Calculated properties

With HSE06 + SOC, we obtain for electrons in Sr3Si2P4 [C2/c] a thermoelectric power at 600 K and a carrier density of 1e+18 cm⁻³ of -535 μV K⁻¹, a thermoelectric power at 600 K and a carrier density of 1e+19 cm⁻³ of -340 μV K⁻¹, a thermoelectric power at 600 K and a carrier density of 1e+20 cm⁻³ of -171 μV K⁻¹ and a thermoelectric power at 600 K and a carrier density of 1e+21 cm⁻³ of -64 μV K⁻¹. Calculations on hole carriers in ClISn [Pnma] with r2SCAN + SOC yield a maximum S²σ/τ at room temperature of 22 ×10¹⁰ W/(m K² s), a maximum S²σ/τ at 600 K of 37 ×10¹⁰ W/(m K² s) and a maximum S²σ/τ at 900 K of 44 ×10¹⁰ W/(m K² s). With r²SCAN, we obtain for H6K2O6Pb [R-3] a frequency of the highest polar LO mode of 3521 cm-1. With r2SCAN+rVV10, we obtain for Ba5Bi3 [P6_3/mcm] (remark: without LO-TO splitting) a highest-frequency Γ mode without LO–TO splitting of 112 cm-1. Calculations on S2SnTa [P6_3/mmc] with PBEsol + SOC yield a resistivity ρa at room temperature of 22 μΩ-cm and a resistivity parallel to c at room temperature of 70 μΩ-cm. Calculations on As2F12MnO4S2 [Fdd2] with r2SCAN+U and HSE06 yield an elastic constant C44 of 7.1 GPa, an elastic constant C55 of 6.8 GPa and an elastic constant C66 of 10.0 GPa. With r²SCAN, we obtain for AlDy [Pbcm] a resistivity ρa at room temperature of 150 μΩ-cm, a ρ (I ∥ b) at room temperature of 84 μΩ-cm and a resistivity parallel to c at room temperature of 44 μΩ-cm. Calculations on BaO2Pd [Cmcm] with r²SCAN yield a Ba-projected mean phonon frequency of 105 cm-1, a Pd-projected mean phonon frequency of 190 cm-1 and an O-projected mean phonon frequency of 391 cm-1. With r2SCAN+rVV10, we obtain for O13Sc2Te5 [P-1] (for T = 600 K) an upper cut-off frequency enclosing 50% of the integrated spectral thermal conductivity κ(ω) of 39 cm-1 and an upper cut-off frequency enclosing 90% of the integrated spectral thermal conductivity κ(ω) of 164 cm-1. With HSE06 + SOC, we obtain for ordered Hg0.25Cd0.75S [P-43m] a Seebeck coefficient α at 900 K without doping of -581 μV K⁻¹. With r²SCAN, we obtain for PSTb [Pnma] (for T = 600 K) a median heat-carrier speed in the least thermally conductive direction of 1.9 km/s and a median τph (heat carriers, lowest-κ direction) of 9.4 ps. With HSE06 + SOC, we obtain for hole carriers in AgO8P2Sb [P-3] a thermoelectric power at 600 K and a carrier density of 1e+18 cm⁻³ of 786 μV K⁻¹, a thermoelectric power at 600 K and a carrier density of 1e+19 cm⁻³ of 588 μV K⁻¹, a thermoelectric power at 600 K and a carrier density of 1e+20 cm⁻³ of 391 μV K⁻¹ and a thermoelectric power at 600 K and a carrier density of 1e+21 cm⁻³ of 208 μV K⁻¹. With HSE06 + SOC, we obtain for negative charge carriers (e⁻) in BLaN2 [P-1] a thermoelectric power at room temperature and a carrier density of 1e+18 cm⁻³ of -575 μV K⁻¹, a thermoelectric power at room temperature and a carrier density of 1e+19 cm⁻³ of -378 μV K⁻¹, a thermoelectric power at room temperature and a carrier density of 1e+20 cm⁻³ of -191 μV K⁻¹ and a thermoelectric power at room temperature and a carrier density of 1e+21 cm⁻³ of -60 μV K⁻¹. With r²SCAN, we obtain for CuIn5S8 thiospinel (remark: signs depend on the cell's orientation) a d14 of 0.9 pC/N. With r²SCAN, we obtain for BNaS2 [R-3c] a wavenumber ν̃ of the most intense IR line of 889 cm-1, an IIR of the strongest band of 1019 km/mol, a total IR intensity of 1525 km/mol and a frequency of the highest polar LO mode of 946 cm-1. Calculations on hole carriers in B3LaO10Sr4 [Cm] with HSE06 + SOC yield a thermoelectric power at 900 K and a carrier density of 1e+18 cm⁻³ of 802 μV K⁻¹, a thermoelectric power at 900 K and a carrier density of 1e+19 cm⁻³ of 603 μV K⁻¹, a thermoelectric power at 900 K and a carrier density of 1e+20 cm⁻³ of 405 μV K⁻¹ and a thermoelectric power at 900 K and a carrier density of 1e+21 cm⁻³ of 207 μV K⁻¹. Calculations on Ba2NiO4 [I4/mmm] (for T = 300 K) with r2SCAN+U yield a 100 × F_cubic/F_harmonic at classical thermal displacements of 23, a Γ_4ph as a percentage of Γ_total for heat-carrying phonons of 5 and an off-diagonal contribution to lattice thermal conductivity in percent of 4. Calculations on CsS2V [C2/c] with r2SCAN+rVV10 yield an rms displacement u_rms of Cs along [100] at T = 298 K of 0.146 angstrom, an rms displacement of Cs along the b axis at 298 K of 0.152 angstrom, a u_rms,∥c(Cs, 298 K) of 0.150 angstrom, an rms displacement u_rms of V along [100] at T = 298 K of 0.119 angstrom, an rms displacement of V along the b axis at 298 K of 0.130 angstrom and a u_rms,∥c(V, 298 K) of 0.088 angstrom. Calculations on Ba2O8Zr3 [C2/m] (for T = 300 K) with r²SCAN yield a wavenumber below which modes carry 50% of the heat in a polycrystal with 100 nm grains of 62 cm-1 and a wavenumber below which modes carry 90% of the heat in a polycrystal with 100 nm grains of 225 cm-1. With r2SCAN+rVV10, we obtain for wurtzite InSb [P63mc] a percentage lattice strain Δa/a at 1% volume dilatation of 0.34 and a percent c-axis strain at 1% volumetric strain of 0.32. Calculations on AlMnS7Sm3 [P6_3] with r2SCAN and HSE06 yield a maximum e33 over all directions of 1.38 C/m2, a maximum d33 over all directions of 25.5 pC/N, a largest shear component of the piezoelectric strain tensor of 26.1 pC/N, a magnitude of dh of 9.0 pC/N, a maximum g33 over all directions of 135 mV m/N and a largest electromechanical coupling k_t² of 12.7 %. With r²SCAN, we obtain for Ba2BiO6V [Cmc2_1] a maximum thickness-shear electromechanical coupling coefficient k² of 3.6 %, a maximum effective transverse piezoelectric coefficient e31,f of 0.43 C/m2 and a largest energy harvesting figure of merit e31,f²/ε of 1.7 GPa. Calculations on ZnMnSn2O6 [R3] with r2SCAN+U yield a u_rms,∥c(Zn, 298 K) of 0.094 angstrom, a root mean square atomic displacement (Zn, ⊥ c, 298 K) of 0.081 angstrom, a u_rms,∥c(Mn, 298 K) of 0.083 angstrom, a root mean square atomic displacement (Mn, ⊥ c, 298 K) of 0.077 angstrom, a u_rms,∥c(Sn, 298 K) of 0.072 angstrom and a root mean square atomic displacement (Sn, ⊥ c, 298 K) of 0.060 angstrom. Calculations on hole carriers in O3Pb2 [R-3] with r2SCAN + SOC yield a thermoelectric power at 900 K and a carrier density of 1e+18 cm⁻³ of 766 μV K⁻¹, a thermoelectric power at 900 K and a carrier density of 1e+19 cm⁻³ of 568 μV K⁻¹, a thermoelectric power at 900 K and a carrier density of 1e+20 cm⁻³ of 369 μV K⁻¹ and a thermoelectric power at 900 K and a carrier density of 1e+21 cm⁻³ of 171 μV K⁻¹. Calculations on AgLa5Te8 [I-4] with r2SCAN+rVV10 (remark: has imaginary modes; without LO-TO splitting) yield a highest-frequency Γ mode without LO–TO splitting of 140 cm-1. Calculations on BaSr2As4 [Fdd2] with r2SCAN and r2SCAN+rVV10 yield an ε_inf of 9.79, an ionic permittivity of 6.10, a refractive index of 3.13, a linear birefringence of 0.642, a reflectance in the transparent region below the gap of 0.266 and an electronic polarizability αe of 37.1 Å³ per formula unit. Calculations on BaMo2O8Sr [I-4m2] with HSE yield an ε_inf of 2.92, a refractive index of 1.71, a linear birefringence of 0.101, a reflectance in the transparent region below the gap of 0.069 and an electronic polarizability αe of 20.1 Å³ per formula unit. With r2SCAN and r2SCAN+rVV10, we obtain for AlBaGaTe4 [P4/nbm] an ε_inf of 6.85, an ionic permittivity of 3.31, a refractive index of 2.62, a linear birefringence of 0.296, a reflectance in the transparent region below the gap of 0.200 and an electronic polarizability αe of 38.4 Å³ per formula unit. Calculations on Na4O5W [P-1] with r²SCAN yield an rms displacement u_rms of O along [100] at T = 298 K of 0.081 angstrom, an rms displacement of O along the b axis at 298 K of 0.086 angstrom and a u_rms,∥c(O, 298 K) of 0.086 angstrom. Calculations on DyPd2Ge2 [I4/mmm] with r²SCAN yield an a-axis plasma energy of 4.7 eV and a c-axis plasma frequency of 7.0 eV. With r²SCAN, we obtain for Ba3HfO9Rh2 [P-3m1] (for T = 300 K) a wavenumber below which modes carry 50% of the heat in a polycrystal with 100 nm grains of 74 cm-1 and a wavenumber below which modes carry 90% of the heat in a polycrystal with 100 nm grains of 284 cm-1. With r²SCAN, we obtain for As4BeGe2Zn [I-4] a maximum thickness-shear electromechanical coupling coefficient k² of 0.3 %, a maximum effective transverse piezoelectric coefficient e31,f of 0.15 C/m2 and a largest energy harvesting figure of merit e31,f²/ε of 0.2 GPa.